Computed values

When the Ni_Fe defect in RhFe4Ta [F-43m] (1 in 16) is calculated with PBEsol, the substitution energy is -0.13 eV.
We ran PBEsol on S substituting for O (next to 2 Bi) in Bi6MoO12 [R-3] (1 in 24) and found that its substitution energy is 2.85 eV.
We ran r2SCAN+rVV10 on Pb substituting for Co in C15 TiCo2 [Fd-3m] (1 in 16) (remark: doubtful: the cells may be in different spin or electronic states, so their differences needn't come from the stated change) and found that its substitution energy is -0.06 eV.
When Ta substituting for Cu in Au3Cu [Pm-3m] (1 in 8) is calculated with HSE06, the substitution energy is 1.17 eV.
When the As_Te defect in WSTe [P-6m2] (1 in 8) is calculated with rev-vdW-DF2, the substitution energy is 0.09 eV.
We ran HSE06 on the Pb_Al defect in AlPd3 [I4/mcm] (1 in 8) and found that its substitution energy is 1.70 eV.
When Ge substituting for O (site 1 of 4) in CaGa4O7 [C2/c] (1 in 14) is calculated with HSE06, the substitution energy is 6.95 eV.
We ran rev-vdW-DF2 on Br substituting for S in Pt2AgS4 [I41/amd] (1 in 16) (remark: doubtful: it includes the strain energy of another functional's geometry) and found that its substitution energy is 0.63 eV.
We ran MS-B86bl on the Cl_O defect in ScO (scandium(II) oxide) [P6_3/mmc] (1 in 18) (remark: doubtful: it includes the strain energy of another functional's geometry) and found that its substitution energy is 5.40 eV.
We ran r2SCAN on the Sn_Ga defect (4-fold site) in Al4Ga2N3P3 [P3m1] (1 in 8) (remark: doubtful) and found that its substitution energy is 2.12 eV.
We ran optB88-vdW on the Al_Cu defect in La2CuO4 (lanthanum copper oxide) [Cmce] (1 in 4) (remark: doubtful: it includes the strain energy of another functional's geometry) and found that its substitution energy is -5.40 eV.
When the In_Zn defect (site 2 of 3) in Sn3AlZn4Sr2 [C222] (1 in 12) is calculated with vdW-DF (remark: doubtful: it includes the strain energy of another functional's geometry), the substitution energy is 0.26 eV.